Computed values

Calculations on FeNiB2 in Pmc21 with PET-OMat-S (machine-learned potential) yield an E$_{f}$ of -0.30 eV per atom.